First-principles data

beta-NaFeO2-type MgSiN$_{2}$, (010) face, d$_{slab}$ = 6.5 Å by PET-OMat-S (machine-learned potential) → γ$_{surf}$ 1.93 J/m^2
Mg$_{2}$SSe [R3m, #160], Br substituting for Se (site 1 of 2), 1 out of 8 by DFT-r2SCAN → energy of substitution 2.16 eV
Si$_{5}$C$_{3}$Ge$_{2}$ [Cm, #8], neutral antisite Si on the C sublattice (site 1 of 3), simulation box of 30 atoms by DFT-PBE → density of states within about 0.4 eV of the Fermi energy 0.131 states/eV per atom
beta-Si$_{3}$N$_{4}$, neutral N monovacancy (site 2 of 2), simulation box of 28 atoms by DFT-r2SCAN → M$_{tot}$ per cell 0.999 μB, largest atomic spin magnetic moment 0.111 μB
PdSe2 [Pa-3], Ag substituting for Pd, 1 in 8 by DFT-PBEsol → lattice constant a 6.189 Å, average nearest-neighbor distance at the 6-coordinate dopant site 2.700 Å, lattice volume change on a per-atom basis 1.801 %
L11 NiCu [R-3m], (10-10) surface, 4.3 Å film by DFT-PBEsol → γ$_{surf}$ 2.35 J/m^2
Ag$_{4}$Br$_{3}$Cl [Pm$\bar{3}$m, #221] by DFT-HSE06 (remark: doubtful: the step to a band edge, which was taken from another method's bands, may not hold here) → calculated band gap E$_{g}$ 2.00 eV
CdZnSeTe [P3m1], (11-20) surface, 4.3 Å film by DFT-PBEsol → E$_{vac}$ − E$_{VBM}$ 5.77 eV